Calculated properties

- gaseous Zr(NH2)(NMe2)2, name: amidobis(dimethylamido)zirconium: binary-encounter-Bethe (BEB) theory on Hartree-Fock orbitals with an ωB97M-V threshold (remark: not checked against measurements; Hartree-Fock's electronic state may differ from DFT's) total electron-impact ionization cross section at 8 eV 0.843 Å², total electron-impact ionization cross section at 10 eV 1.58 Å², total electron-impact ionization cross section at 12 eV 2.74 Å², total electron-impact ionization cross section at 15 eV 4.89 Å², total electron-impact ionization cross section at 20 eV 9.56 Å², total electron-impact ionization cross section at 30 eV 16.4 Å²
- water-solvated [CoF3(H2O)3] complex, octahedral, singlet: B3LYP-D4/C-PCM with 12 explicit outer waters mean Co–F bond distance 1.869 angstrom, average Co–OH₂ bond length 1.922 angstrom, number of solute–H···OH₂ hydrogen bonds to the outer waters 6, n_HB accepted from outer-shell waters 6